Formula  Symmetry  System  Functional  Theoretical energy gap [eV]
Cu₂MnHfS₄  #42  -  r2SCAN  1.6
Mo₁₆AgAu  #12  -1.6% axial strain in the [100] direction  HSE06  0.0
KV₂S₂O  #123  biaxial ε_∥ = -0.8%, (001) plane  HSE06  0.0
C18H4Cl4As4S4  P-1  -3% uniaxial strain along [001]  HSE06+D3(BJ)  1.5